Computed values

According to ωB97M-V without VV10//ωB97X-D3(BJ), gaseous Y(OMe)3 (name: trimethoxoyttrium) has a permanent dipole moment (PDM) of 0.01 D. At the scalar-relativistic r2SCAN level, a free pair of neutral iron and thallium atoms (lowest electronic state found, positive if the Tl end is positive) shows a dipole moment function μ(R) at R = 0.8 Å of 2.80 D, a dipole moment function μ(R) at R = 0.9 Å of 3.19 D, a dipole moment function μ(R) at R = 1 Å of 0.00 D, a dipole moment function μ(R) at R = 1.1 Å of 0.25 D, a dipole moment function μ(R) at R = 1.2 Å of -0.29 D and a dipole moment function μ(R) at R = 1.3 Å of -1.81 D. According to ωB97X-D3(BJ), gaseous Al(OSi(OSiH3)3)(CH3)2 has an electric dipole magnitude of 1.75 D. At the PBE0-D3(BJ) level, gaseous Zn(vinyl)2 shows a dipole moment of the molecule, μ of 0.10 D, a highest occupied molecular orbital (HOMO) energy of -7.41 eV, a computed energy difference between the LUMO and the HOMO of 6.66 eV, a zero point energy of 218.1 kJ mol⁻¹, an absolute entropy at 298 K (standard state) of 352 J/(mol K) and a strongest IR band position (harmonic) of 994 cm⁻¹. At the PBE0-D3(BJ) level, gaseous Sr(NEtMe)2 shows a dipole moment of the molecule, μ of 5.26 D, a highest occupied molecular orbital (HOMO) energy of -4.59 eV, a computed energy difference between the LUMO and the HOMO of 3.30 eV, a zero point energy of 565.5 kJ mol⁻¹, an absolute entropy at 298 K (standard state) of 486 J/(mol K) and a strongest IR band position (harmonic) of 2878 cm⁻¹. At the scalar-relativistic r2SCAN level, an isolated pair of neutral Si and Cs atoms (lowest electronic state found, positive if the Cs end is positive) shows a dipole moment function μ(R) at R = 0.25 Å of 1.24 D, a dipole moment function μ(R) at R = 0.3 Å of 0.19 D, a dipole moment function μ(R) at R = 0.35 Å of -3.55 D, a dipole moment function μ(R) at R = 0.4 Å of -2.75 D, a dipole moment function μ(R) at R = 0.45 Å of -1.92 D and a dipole moment function μ(R) at R = 0.5 Å of -2.35 D. According to ωB97M-V without VV10//ωB97X-D3(BJ), gaseous Si2H3 (name: disilenyl radical) has a permanent dipole moment (PDM) of 1.02 D. At the PBE0-D3(BJ) level, gaseous Se(NMe2) shows a dipole moment of the molecule, μ of 2.76 D, a highest occupied molecular orbital (HOMO) energy of -5.78 eV, a computed energy difference between the LUMO and the HOMO of 3.23 eV, a zero point energy of 214.3 kJ mol⁻¹, an absolute entropy at 298 K (standard state) of 327 J/(mol K) and a strongest IR band position (harmonic) of 3010 cm⁻¹. According to PBE0-D3(BJ), gaseous [Al(OSiMe3)3]2 has a dipole moment of the molecule, μ of 1.18 D, a highest occupied molecular orbital (HOMO) energy of -7.64 eV, a computed energy difference between the LUMO and the HOMO of 7.20 eV, a zero point energy of 1832.7 kJ mol⁻¹, an absolute entropy at 298 K (standard state) of 1267 J/(mol K) and a strongest IR band position (harmonic) of 873 cm⁻¹. At the ωB97M-V without VV10//ωB97X-D3(BJ) level, gaseous AsFBr2 (name: dibromofluoroarsine) shows a permanent dipole moment (PDM) of 1.77 D. At the scalar-relativistic r2SCAN level, a free pair of neutral phosphorus and hafnium atoms (lowest electronic state found, positive if the Hf end is positive) shows a dipole moment function μ(R) at R = 1.2 Å of 1.93 D, a dipole moment function μ(R) at R = 1.3 Å of -0.53 D, a dipole moment function μ(R) at R = 1.4 Å of -0.10 D, a dipole moment function μ(R) at R = 1.5 Å of 0.60 D, a dipole moment function μ(R) at R = 1.6 Å of 1.43 D and a dipole moment function μ(R) at R = 1.8 Å of 3.43 D. According to PBE0-D3(BJ), gaseous Sn(OiPr)2 has a dipole moment of the molecule, μ of 1.75 D, a highest occupied molecular orbital (HOMO) energy of -7.19 eV, a computed energy difference between the LUMO and the HOMO of 5.26 eV, a zero point energy of 512.3 kJ mol⁻¹, an absolute entropy at 298 K (standard state) of 477 J/(mol K) and a strongest IR band position (harmonic) of 1151 cm⁻¹. According to rev-vdW-DF2, gaseous Ti(mmp)2(OtBu)2 (from the crystal with space group P212121, 4 formula units per primitive cell, hypothetical packing copied from the Hf analogue, an ordered model of a disordered crystal) has a magnitude of the molecular dipole of 2.46 D and a mean r(Ti–O) of 2.031 Å. According to PBE0-D3(BJ), gaseous GeF4(NH2Me) has a dipole moment of the molecule, μ of 6.78 D, a highest occupied molecular orbital (HOMO) energy of -10.00 eV, a computed energy difference between the LUMO and the HOMO of 8.93 eV, a zero point energy of 205.9 kJ mol⁻¹, an absolute entropy at 298 K (standard state) of 393 J/(mol K) and a strongest IR band position (harmonic) of 718 cm⁻¹. At the ωB97X-D3(BJ) level, gaseous Ru(MeCp)2 shows an electric dipole magnitude of 0.61 D. At the ωB97M-V without VV10//ωB97X-D3(BJ) level, gaseous IrCp(CO)(OH2) (name: aqua(carbonyl)(cyclopentadienyl)iridium) shows a permanent dipole moment (PDM) of 3.16 D.